Simulation summary

At the PBEsol ΔSCF on r2SCAN geometries level, an O atom (bonded to 2 Si at 1.60 to 1.63 Å with an angle of 156°; 2.5 Å from the defect's centre; 4.5 Å into the amorphous SiO2 from the electrode's outer plane) at F on O's site (2.1 Å into the amorphous SiO2 from the electrode's outer plane) in a stack of metal-insulator-metal stack of amorphous HfO₂ and amorphous SiO₂ with TiN(001) electrodes (oxygen excess of 1.7 nm⁻²) (remark: atoms' shifts narrowly missed their lab check; one small model of the interface) shows a ΔE_B(O 1s) relative to the same atom in the defect-free system of 0.65 eV, an initial-state O 1s binding energy shift relative to the same atom in the defect-free structure of 0.47 eV and an O 1s ΔBE, final-state part (with defect minus without, same atom) of 0.18 eV.
At the r2SCAN ΔSCF level, an O atom (of a hydroxyl; neighbours Zn at 2.08 Å (which has 4 O), Zn at 2.13 Å (5 O), Zn at 2.16 Å (5 O); H at 0.978 Å; 0.98 Å from the defect) at interstitial H (charge -1; as a hydroxyl; nearest metals Zn at 2.3 Å, Zn at 2.4 Å, Zn at 2.8 Å, Zn at 2.8 Å and In at 2.8 Å) in a-In–Ga–Zn–O with cation ratio In:Ga:Zn = 5:1:6 (remark: a learned potential made the glass; it may ionize in a larger cell; metals trap two of the electrons, and in HSE06 such forms are almost never as stable as charge +1; includes a lasting rearrangement of the glass; without the cell's charged background, about 0.2 eV higher per unit of positive charge) shows an O 1s chemical shift in binding energy, referenced to the average of all O sites in the defect-free film of 0.79 eV.
At the LAK ΔSCF on r2SCAN geometries level, an O atom (neighbours Zn at 2.09 Å (which has 5 O), Ga at 2.11 Å (5 O), In at 2.14 Å (5 O), In at 2.18 Å (5 O)) in a-InGaZnO₄ (defect-free quenched configuration #2) (remark: not checked against measurements; a learned potential made the glass) shows an O 1s chemical shift in binding energy, referenced to the average of all O sites in the defect-free film of -0.34 eV.
At the PBEsol ΔSCF on HSE06 geometries level, an O atom (bonded to 2 Al at 1.68 to 1.71 Å with an angle of 126°; 2.4 Å into the amorphous Al2O3 from the interface) in a stack of amorphous Al₂O₃/amorphous Si₃N₄ heterostructure (remark: atoms' shifts narrowly missed their lab check; one small model of the interface) shows an O 1s CLS vs. mean BE inside a-Al₂O₃ of -1.54 eV, an initial-state ΔBE(O 1s) vs. mean line in the a-Al₂O₃ interior of -1.37 eV and a core-hole screening contribution to the O 1s shift with respect to the average line in the interior of the amorphous Al₂O₃ of -0.17 eV.